crystal & symmetry & theory & difference in %R between polarizations (λ = 800 nm) [points] \\
\hline
C$_3$K$_5$N$_6$ & Im$\bar{3}$m & r²SCAN & 0 \\